Calculated properties

compound & symmetry & system & theory & remark & result \\
\hline
Al2NP & #156 & Si dopant on a P site (Si_P), 25% Si substitution & DFT (PBEsol) & - & lattice parameter a 3.409 Å; unit-cell parameter c 5.958 Å; average bond length at the dopant site (4 nearest neighbors) 2.351 Å; relative variation of the volume per atom -0.046 % \\
Al3InN4 & #221 & - & PBE+D3(BJ) & - & calculated width of the largest electronic gap close to E_F 2.191 eV; calculated HOMO-LUMO gap 2.191 eV \\
MgCd2ZnTe4 & #82 & neutral Cd-on-Zn antisite (Cd_Zn), 32-site supercell & optB86b-vdW & - & calculated width of the largest electronic gap close to E_F 1.030 eV; calculated HOMO-LUMO gap 1.030 eV \\
Co4NiSi10 & #166 & - & DFT-LDA & - & E_f -0.61 eV atom⁻¹ \\
WMoGeSi3 & #99 & at a (001) biaxial strain of +2% & r2SCAN meta-GGA & - & DOS within ~0.4 eV of E_F 0.122 states/eV per atom \\
PdCoIr2Si8 & #65 & - & DFT-LDA & - & volume 14.4 Å³ per atom \\
InGaSe2 & #156 & 2D sheet, 1 monolayer & PBE+D3(BJ) & doubtful & CBM depth below vacuum 4.21 eV \\
FeN & - & (110) slab, ~9 Å thick, outermost Fe replaced by Al & revPBE & - & DOS within ~0.2 eV of E_F 0.398 states/eV per atom \\
In2Al3As5 & #8 & - & HSE06@PBE & - & calculated width of the largest electronic gap close to E_F 1.443 eV; calculated HOMO-LUMO gap 1.443 eV \\
In5P2AsSb2 & #8 & (010)-oriented surface, 8.7 Å thick film & r2SCAN meta-GGA & - & average nearest-neighbor distance ⟨d_NN⟩ 2.606 Å; geometric slab thickness excluding atomic radii 7.619 Å; shortest interatomic distance d_min 2.522 Å \\
InAl5 & #10 & - & MACE-MPA-0 (machine-learned potential) & - & volume 18.1 Å³ per atom \\
YScSi2O7 & #5 & neutral vacant Si site (Va_Si), 33-site supercell & DFT (PBEsol) & - & average displacement of first-nearest-neighbor atoms away from the defect site -0.091 Å; max. displacement of host atoms 0.912 Å \\
BaHCl & #129 & (100)-oriented surface, 11.1 Å thick film & rSCAN & - & calculated energy band gap 3.92 eV \\
diamond (C) & - & (111)-oriented surface, 4.1-Å-thick slab passivated with hydrogen & rSCAN & - & CBM depth below vacuum 0.88 eV \\
rock-salt ScN & - & (001)-oriented surface, 6.8 Å thick film & DFT (PBE) & - & average nearest-neighbor distance ⟨d_NN⟩ 2.199 Å; geometric slab thickness excluding atomic radii 4.416 Å; shortest interatomic distance d_min 2.190 Å \\
Pb3S2Se & #164 & - & HSE06 hybrid DFT & - & calculated energy band gap 0.71 eV \\
MgCd3 & #221 & (111)-oriented surface, 7.7 Å thick film & DFT (PBE) & - & workfunction 3.93 eV \\
Sn7S2Se5 & #12 & (100)-oriented surface, 8.4 Å thick film & r2SCAN meta-GGA & - & ionization potential (IP) 4.63 eV \\
YScCo4B4 & P4/mmm & neutral Sc vacancy, 40-atom cell, from the pure elements & SevenNet-0 (machine-learned potential) & - & formation enthalpy 4.36 eV \\
Ni3S4 & #141 & Ga dopant on a Ni site (Ga_Ni) (6-fold site), 1 out of 12 & DFT (PBEsol) & - & DOS within ~0.4 eV of E_F 0.560 states/eV per atom \\
PdTaNbS6 & #8 & 2D sheet, 2 monolayers & PBE+D3(BJ) & - & cleavage energy E_cl 0.54 J/m² \\
Li4NF & #88 & O dopant on a N site (O_N), 1 out of 8 & DFT (PBEsol) & - & lattice parameter a 4.854 Å; unit-cell parameter c 9.846 Å; average bond length at the dopant site (8 nearest neighbors) 2.080 Å; relative variation of the volume per atom 0.787 % \\
SnSiO4 & I-4 & F substituting for O, 12.5% F & DFT (PBEsol) & - & total spin moment m_s of the cell 1 μB \\
Na4Mg2Se3S & Fmm2 & - & DFT (PBEsol) & - & VRH shear modulus G 10.78 GPa; aggregate Young's modulus Y (VRH) 28.22 GPa; maximum phonon frequency at Γ (simulation cell) 310.7 1/cm; formation energy referenced to the P-4m2 phases of Na2MgSe2 and Na2MgS2 1.333 meV/atom; Hill-averaged Poisson ratio 0.309; polycrystalline longitudinal sound velocity 3.928 km/s \\
HfZrGe2O8 & #89 & - & r2SCAN meta-GGA & - & volume 10.2 Å³ per atom \\
InGaAlAs3 & #156 & (11-20)-oriented surface, 8.2 Å thick film & rSCAN & - & calculated E_g (direct) 1.613 eV \\
In2Ga2PAs2Sb & #6 & - & DFT (PBE) & - & E_f -0.23 eV atom⁻¹ \\
Sc2TaNbO8 & C222 & - & r2SCAN meta-GGA & - & E_f -3.42 eV atom⁻¹ \\
MgZnO2 & #123 & - & DFT (PBEsol) & - & volume 9.5 Å³ per atom \\
YTlBr4 & #65 & (010)-oriented surface, 10.5 Å thick film & DFT (PBE) & - & calculated energy band gap 3.05 eV \\
ZrTiN2 & #166 & neutral vacant N site (Va_N), relative to the pure elements, supercell of 28 atoms & DFT (PBE) & - & formation enthalpy 2.71 eV \\
Y2Sc2InN5 & #139 & (110)-oriented surface, 7.1 Å thick film & r2SCAN+rVV10 & - & CBM depth below vacuum 2.87 eV \\